DFT results

compound; symmetry; method; remark; result
Li3Hg2In3S8; P-4, no. 81; vdW-DF2; -; harmonic mean of the directional hole effective masses 0.533 mₑ
IrSbP; P21/c; TASK; doubtful; harmonic mean of the directional hole effective masses 0.327 mₑ
Rb2TeBr4I2; I4/m, no. 87; r2SCAN+rVV10; -; harmonic mean of the directional hole effective masses 1.087 mₑ
RbBrF6; R-3m, no. 166; GGA-PBEsol; -; harmonic mean of the directional hole effective masses 4.426 mₑ
Ba2AgSbO6; I4/m; DFT-LDA; doubtful; harmonic mean of the directional hole effective masses 2.363 mₑ
HfTeSe4; P2/m, no. 10; LAK; doubtful; harmonic mean of the directional hole effective masses 0.278 mₑ
Ba5Ta4O15; P-3m1, no. 164; r²SCAN; -; harmonic mean of the directional hole effective masses 1.531 mₑ
CaBiTe2Br; C2/m, no. 12; GGA-PBEsol; -; harmonic mean of the directional hole effective masses 1.535 mₑ
TlGa3S4; I422, no. 97; r²SCAN; -; harmonic mean of the directional hole effective masses 0.617 mₑ
YCuOS; P4/nmm, no. 129; GGA-PBEsol; -; harmonic mean of the directional hole effective masses 0.734 mₑ
Mg2Cr2O7; C2/m, no. 12; GGA-PBEsol; doubtful; harmonic mean of the directional hole effective masses 4.117 mₑ
Be2Zn3SSe4; Imm2, no. 44; DFT-LDA; -; harmonic mean of the directional hole effective masses 0.346 mₑ
BiNbO4; Cmc21, no. 36; HLE17; -; harmonic mean of the directional hole effective masses 1.700 mₑ
YSbS3; P21/m; BLYP; -; harmonic mean of the directional hole effective masses 0.765 mₑ
RbK2Tl3I6; C2/m, no. 12; GGA-PBEsol; doubtful: it relaxed to a cell whose proportions differ from the given one's by over 8%; "harmonic mean of the directional hole effective masses 1.111 mₑ; VRH shear modulus G 6.20 GPa; Young's modulus (Voigt–Reuss–Hill average) 16.29 GPa; maximum phonon frequency at Γ (simulation cell) 104.5 cm^-1; enthalpy of mixing ΔH_mix from the R-3m end members RbTlI2 and KTlI2 0.844 meV atom⁻¹; VRH Poisson's ratio 0.313"
Ga2SiSe; I-42d, no. 122; GLLB-SC; -; harmonic mean of the directional hole effective masses 0.218 mₑ